crystal	space group	case	method	remark	result
Ga5AlP4Sb2	Pmm2	-	DFT (r2SCAN)	-	lattice parameter a 4.012 Å; length of lattice vector b 12.06 Å; c 5.677 Å
Ca8Y	I4/mmm	neutral O in an interstitial position, 27-atom cell, Ca-rich	DFT-PBEsol	-	defect formation enthalpy ΔHf -5.52 eV
Mo6Cr7	R-3m	(10-11) surface, 4.1 Å film	DFT (r2SCAN)	doubtful	electron work function 4.30 eV
CaCrF5	C2/c	-	DFT (r2SCAN)	-	maximum spin magnetic moment on a single atom 2.520 μB
AgCu2BiF8	I422	neutral antisite Ag on the Cu sublattice, 24-atom cell, from the pure elements	DFT (LDA)	doubtful: it includes the strain energy of another functional's geometry	defect formation enthalpy ΔHf 0.94 eV
Mg2PtAg3O6	-	(010)-oriented film, about 14 Å thick ({11-20} on the underlying hexagonal axes), with Ca for the outermost Mg	DFT-PBEsol	-	electron work function 3.70 eV
TiMoSeTe3	P-1	neutral Cu in an interstitial position, 24-atom cell, from the pure elements	BEEF-vdW	doubtful: it includes the strain energy of another functional's geometry	defect formation enthalpy ΔHf 0.35 eV
Hf5Te4	I4/m	Re substituting for Hf (12-fold site), 1 in 15	AM05	doubtful: it includes the strain energy of another functional's geometry	substitution energy 1.11 eV